Simulation summary

| Compound | Symmetry | System | Functional | Remark | Result |
|---|---|---|---|---|---|
| α-cristobalite SiO₂(101) surface with 4.9 single silanol groups per nm² | - | band of the Si-O stretch of OH bonded to Mo and Si (mixed with the motion of the slab's own bonds; one mode per cell) at the reacting site after the step Mo(CO)6 → Mo(CO)5* + CO, simulation cell of 1.6 nm² | r2SCAN+rVV10 | such values missed their lab check in r2SCAN+rVV10; the product may have lower forms | ω_harm 887 cm⁻¹; harmonic frequency ω of the deuterated analog (D for H) 895 cm⁻¹ |
| gaseous tris(isopropylcyclopentadienyl)lanthanum (La(iPrCp)3) | - | C atom (bonded to H, 2 C and La; C-C 1.41 Å, C-La 2.83 Å; one of 6 alike), isolated molecule | r2SCAN+rVV10 | - | interatomic distance between bonded C and H atoms 1.08 Å |
| the aqueous cleavage of the In-As bond of In(OH)2(H2O)-AsH2 (a cluster model of InAs) by HF | - | 3 further explicit waters, etchant at 1 mol/L, an alternative to the lowest path found, a path on which the metal first binds the new group | LC-ωPBE-D3(BJ)/SMD//B3LYP-D4 | this method missed its lab check; the metal has fewer neighbors than in many solids, so may react far more easily than its film; the metal may hold too few waters; ωB97M-V's barriers on metals are below measured ones | free energy of activation ΔG_act (25 °C, max. rise from reactants or any prior minimum) 83.2 kJ mol⁻¹ |
| Al(CH₃)Cl₂_ad → Al(CH₃)Cl_ad + Cl_ad on Al-terminated γ-TiAl (110) | - | - | rev-vdW-DF2 | this method missed its lab check | Ea from the adsorbed reactant 0.22 eV; ETS relative to the gas-phase reactant -1.50 eV |
| S vacancy near the interface of an amorphous HfO₂ layer on a MoS₂ monolayer | - | 1.5 Å into the monolayer MoS2 from interface 1, total charge +1, reaction: H in the S vacancy → the vacancy + H on a nearby anion | r2SCAN+rVV10 + transition-state theory with a kT/h prefactor | one path at one site in one model; the products have a lower arrangement; not checked against measurements | log10 of the backward rate constant in s⁻¹, including ZPE correction, at 125 °C -18.8; log10 of the backward rate constant in s⁻¹, including ZPE correction, at 400 °C -5.6 |
| the reaction Rh(CH2CHCH2)(CO)2(g) → Rh(s) + 3/2 C2H2(g) + 2 CO(g) + H2(g) | - | - | RPBE//rev-vdW-DF2 | this method missed its lab check, putting depositions too far uphill | ΔE_rxn (electronic) 4.52 eV; reaction free energy at 200 °C with each gas at 1 bar 1.82 eV; reaction free energy at 300 °C with each gas at 1 bar 1.34 eV; reaction free energy at 400 °C with each gas at 1 bar 0.86 eV |
| a free-standing (001) film of 6 cation layers cut from monoclinic (P21/c) ZrO2 | - | with 2 NH3 taken up on each face per 27 Å² cell | one-shot HSE06 on r2SCAN+rVV10 orbitals and geometries | not checked against measurements; sensitive to the arrangement of H | ionization energy shift with respect to the bare film (referenced to the bulk band edge, average of both faces) -2.96 eV |
| gas-phase reaction Si(CH3)3(OC(CH3)(CHC(CH3)(O))) → Hacac + Si(CH2)(CH3)2 | - | Hacac: acetylacetone (enol) | transition-state theory on CCSD(T)//PBE0-D3(BJ) with Lindemann falloff | the same calculation in ωB97M-V missed its lab check on main-group rates | lg(k/s⁻¹) at 300 °C in 100 Pa of N₂ -14.6 |
| carbon | Fd3̄m | interstitial nitrogen (Nᵢ), charge 0, spin 1/2, about C2v symmetry, nucleus: C with 1 N at 1.38 Å and 3 C at 1.49 to 1.60 Å, 2.17 Å from the atom with the most spin, mean of 2 alike | r2SCAN on HSE06 geometries | - | ∫(ρ↑ − ρ↓) dV over the atom's Voronoi cell 0.037 electrons |
| a free-standing (100) film of 8 cation layers cut from tetragonal (P42/nmc) Hf0.5Zr0.5O2 | - | indexed on a 3.6 × 3.6 × 5.2 Å cell, Hf and Zr in alternate planes, bare | r2SCAN on r2SCAN+rVV10 geometries | not checked against measurements | bulk energy of the parent phase with respect to monoclinic P21/c bulk 113.7 meV per cation |
| amorphous 2:2:1 indium-gallium-zinc oxide | - | Ga atom (bonded to 4 O; 3.60 Å from the defect) at interstitial H (charge -1; as H on metal; nearest metals Ga at 1.6 Å, In at 1.9 Å, Ga at 2.7 Å, Zn at 3.1 Å and Ga at 3.2 Å) | DFT-r2SCAN | not checked against measurements; a learned potential made the glass; usually not the lowest form at this charge; without the cell's charged background, about 0.2 eV higher per unit of positive charge; with the core hole its sign may differ | initial-state Ga 1s core-level shift (CLS) from the mean Ga binding energy in the defect-free film -0.40 eV; defect-induced initial-state shift in the Ga 1s binding energy of the same atom -0.06 eV |
| ZrO₂ in the tetragonal P42/nmc phase with 18.8% tin substitution on the cation sublattice | - | zero pressure, one Zr₂₆Sn₆O₆₄ SQS | DFT-HSE06 | not checked against measurements; the tetragonal cell is distorted, and is tetragonal only on average | theoretical energy band gap (counting any defect levels) 5.41 eV |
| aqueous [Au(OH)(H₂O)] complex | - | linear singlet complex | B3LYP-D4/C-PCM with no outer waters | - | r(O–H) for the most positive H 0.974 Å; vibrational ZPE 98.1 kJ mol⁻¹; CN of Au 2 |
| HfBr₄ at the OH-terminated 4H-SiC(0001) surface, one OH per topmost Si | - | molecular adsorption, coverage 1.02 nm⁻² | r2SCAN+rVV10 | not checked against measurements; an idealized termination | Ead (negative values indicate attraction to the surface) -0.87 eV |
| GaN(0001) with every outermost Ga singly capped (NH₂:NH₃ = 3:1), following NH₂ → F ligand exchange at 5.7 nm⁻² | - | cell area 1.05 nm² | r2SCAN+rVV10 | from a provisional projection; the polar slab has an unscreened field | ⟨ICOHP⟩ of intact Ga–N back bonds, before modification, surface Ga sites taking up 1 added F -5.63 eV; mean ICOHP per intact Ga–N back bond in the modified surface, surface Ga carrying 1 added F -5.79 eV |
| low-density a-InGaZnO₄ (ρ = 5.24 g/cm³) | - | In atom (neighbours O at 2.06, 2.10, 2.14, 2.24, 2.51 and 2.54 Å; nearest metal Zn at 3.13 Å; 4.77 Å from the defect) at an O vacancy (charge +1; the missing O was bonded to 2 Ga and 1 Zn; nearest metals Zn at 1.8 Å, Ga at 1.8 Å, Ga at 2.8 Å, Ga at 3.7 Å and In at 3.9 Å) | HSE06 on r2SCAN geometries | not checked against measurements; a learned potential made the glass; this method's Ga and In couplings were 30 to 70% too small in two measured radicals; the isotropic part lacks core polarization; this form is never the stable one in HSE06 | isotropic part of the ¹¹⁵In hyperfine tensor 79.6 MHz; smallest-magnitude eigenvalue of the In-115 hyperfine matrix 77.3 MHz; second-strongest principal hyperfine coupling to the indium-115 nucleus 77.5 MHz; principal hyperfine parameter Aii of ¹¹⁵In (largest in magnitude) 84.1 MHz |
| silicon | - | scandium substitutional (ScSi), defect charge +1, Sc in a relaxed off-site position, scattering by free carriers excluded, 1e20 defects per cm³ | HSE06 (partly with r2SCAN force constants) + T-matrix and Boltzmann transport | the same calculation in r2SCAN missed its lab check on dopants that give free carriers; rough, as its electronic state depends on the k-points; rough, as it relaxed to another structure than r2SCAN's; that move may be an artifact of one k-point; rough, as its distortion may be an artifact of one k-point | average defect scattering rate of 1 THz phonons from the force-constant difference alone 0.88 ns⁻¹; average defect scattering rate of 1.5 THz phonons from the force-constant difference alone 6.1 ns⁻¹; average defect scattering rate of 2 THz phonons from the force-constant difference alone 69 ns⁻¹; average defect scattering rate of 3 THz phonons from the force-constant difference alone 210 ns⁻¹; average defect scattering rate of 4 THz phonons from the force-constant difference alone 230 ns⁻¹; average defect scattering rate of 6 THz phonons from the force-constant difference alone 170 ns⁻¹ |
| reaction Ru(acac)2(CO)2* → Ru(acac)2(CO)* + CO* on Ru(0001) precovered with 7.5 H per nm² | - | 1.59 nm² cell, acac: acetylacetonate | r2SCAN+rVV10//rev-vdW-DF2 | the same calculation in rev-vdW-DF2 missed its lab check on clean surfaces' barriers; any barrier to entering the layer is left out | ETS relative to the gas-phase reactant -3.06 eV |
| α-AlF₃(011̄2) decorated with a single added AlF₃ unit | - | reaction Al(C2H5)3* → Al(C2H5)3(g) at the added Al atom (originally bonded to 5 F), cell area 1.92 nm² | r2SCAN+rVV10 | not checked against measurements; a state may be metastable | ΔE_des of the etch product 2.32 eV |
| the gas-phase dissociative ionization e⁻ + ZrF4(SMe2) → ZrF4⁺ + Me2S + 2 e⁻ | - | - | ωB97M-V//ωB97X-D3(BJ) | not checked against measurements | Eth (thermochemical, 0 K) 14.52 eV |
| one N atom in Nb(110) (substitutional site, top surface layer) | - | N displaced from the lattice site after relaxation | RPBE on rescaled rev-vdW-DF2 geometries | the same calculation in rev-vdW-DF2 missed its lab check on pure metals | formation energy of substitutional N at the Nb site relative to NH₃(g) − 3/2 H₂(g) and Nb(s) -0.12 eV; segregation energy E_seg with respect to the same type of site at a depth of 4.6 Å (negative if this site is favoured) -1.22 eV |
| Σ51 (551)[1-10] symmetric tilt grain boundary in fcc Ag | - | - | LAK + Landauer transport | the same calculation in r2SCAN missed its lab check | areal resistance 0.125 fΩ m²; 1 − T̄ (T̄ = mean electron transmission probability) 10.1 %; ballistic Landauer conductance per unit area 0.8112 ×10¹⁵ S/m² |
| Ta₂O₅ in non-crystalline form | - | reaction Ta-O + HF → Ta-F + H-O of one molecule with one Ta-O bond, one site chosen for a low-lying TS, d(Ta–O) = 2.06 Å, ∠Ta–O–Ta = 139°, 5 O on the attacked Ta, 2 Ta on the leaving O | rev-vdW-DF2 on r2SCAN+rVV10 geometries | the same calculation in r2SCAN+rVV10 missed its lab check on reaction energies; a learned potential made the glass; other bonds change too; the search is unsure in glasses with a metal; the attacked bond doesn't fully break | ΔEr with respect to the isolated gas molecule and the empty glass host (exothermic if < 0) -0.73 eV |
| gaseous RuMe2 | - | name: dimethylruthenium | ωB97X-D3(BJ) | - | zero point energy (ZPE) 1.906 eV |
| Sc,W-codoped polar orthorhombic Hf₀.₅Zr₀.₅O₂ (Pca2₁) with 6.25% Sc and 3.12% W on the cation sites | - | zero pressure, one Zr₁₅Hf₁₄Sc₂WO₆₄ SQS | r2SCAN+rVV10 | not checked against measurements | cell parameter a 5.247 Å; b-axis lattice constant 5.029 Å; c-axis lattice parameter 5.058 Å |
| non-crystalline Ga-Zn oxide of metal composition Ga:Zn = 1:5 | - | Zn atom (neighbours O at 1.92, 1.95 and 1.96 Å; nearest metal Zn at 2.53 Å; 2.19 Å from the defect) with the most spin in its sphere at an O vacancy (charge +1; the missing O was bonded to 5 Zn; nearest metals Zn at 2.2 Å, Zn at 2.2 Å, Zn at 2.3 Å, Zn at 2.4 Å and Zn at 2.7 Å) | DFT-r2SCAN | not checked against measurements; a learned potential made the glass; it may ionize in a larger cell; the isotropic part lacks core polarization; this form is never the stable one in HSE06 | ⁶⁷Zn Fermi contact coupling constant 228 MHz; smallest-magnitude ⁶⁷Zn A-tensor principal component 218 MHz; principal ⁶⁷Zn HFCC (middle in magnitude) 221 MHz; ⁶⁷Zn hyperfine coupling Azz (largest-magnitude principal value) 245 MHz |
| reaction of H₃PO₄ with Si(CH₃)₃–NHSiH₃ (model compound for SiCN) that cleaves the Si–N linkage in aqueous solution | - | direct reaction in 1 M etchant without forming an adduct, 3 extra explicit solvent waters | ωB97M-V/C-PCM//B3LYP-D4 | this method missed its lab check; the change with temperature is unreliable; ωB97M-V's Si-N barriers are far below those from measured etch rates | log10 of the Eyring rate constant per bond (s⁻¹) at 80 °C and 1 M etchant 2.2; log10 of the Eyring rate constant per bond (s⁻¹) at 160 °C and 1 M etchant 2.3 |
| gas-phase reaction Zn(dmamp)2 → Zn(dmamp) + dmamp | - | dmamp: 1-dimethylamino-2-methyl-2-propoxo | a collision-limit estimate on ωB97M-V//PBE0-D3(BJ) | not checked against measurements | upper bound on log10(k∞/s⁻¹) at 200 °C -24.5; upper bound on log10(k∞/s⁻¹) at 300 °C -16.3; upper bound on log10(k∞/s⁻¹) at 400 °C -10.6 |
| magnesium and zirconium co-doped zinc blende GaN, 16.7 at.% Mg and 16.7 at.% Zr on the cation sublattice | - | zero pressure, one Ga₃₂Mg₈Zr₈N₄₈ SQS | r2SCAN+rVV10 | - | average effective coordination number of N 3.9; average first-shell bond length of N 1.989 Å |
| chlorine at the symmetric [001] tilt boundary Σ13 (510) of bcc molybdenum | - | substitutional at Mo site, 3.95 solute atoms/nm² | DFT-r2SCAN | - | minimum Cl-Mo internuclear distance 2.34 Å; chlorine solute charge by Bader partitioning -0.78 e; increase in normal expansion over the pure, solute-free grain boundary 0.11 Å |
| amorphous 3:2:1 indium-gallium-zinc oxide | - | In atom (bonded to 5 O at 2.06 to 2.30 Å), quenched, defect-free, sample ID 1 | r2SCAN with semicore states | such values missed their lab check, which had only other elements; a learned potential made the glass | ¹¹⁵In NMR quadrupolar coupling parameter C_Q -163 MHz |
| gaseous Ru(OH) | - | name: hydroxoruthenium | PBE0-D3(BJ)//ωB97X-D3(BJ) | not checked against measurements | IP_vert 7.73 eV; adiabatic ionization potential 7.62 eV |